{"formula": "Ga dangling bond (backed by two As and one O) with added NH2 near the interface of Al2O3 on Ga-terminated GaAs(001)", "case": "0.7 Å into the GaAs from interface 1, the upper cation-terminated (001) face of GaAs against Al2O3", "xc": "HISS", "remark": "one site in one model; the site was built around H, so may be tight; a lower structure may be missing; the passivant also bonds to other atoms; not checked against measurements", "passivation reaction energy (negative = exothermic) with N2 and H2 molecules as reservoirs, EF at mid-gap of GaAs [eV]": -1.98, "ΔEr of passivation by NH3 releasing 1/2 H2 (ΔEr < 0 exothermic), EF = midgap of GaAs [eV]": -0.76}